Calculated properties

HSE06 ΔSCF on r2SCAN+rVV10 geometries run on bare (0001) surface of α-Al2O3, surface Al atom (bonded to 3 O, and to O of the adsorbate; 0.4 Å above the adsorbate-free surface's top heavy atom) beside reacted HCOOH (split into CHO2 (on Al) and H (on O)), surface coverage 0.73 nm⁻² (remark: its calibration, in a metal, may not carry over; other products may be lower) finished: core-level Al 2p3/2 binding energy (from the vacuum level of the adsorbate-free surface, calibrated to one measured line) = 78.02 eV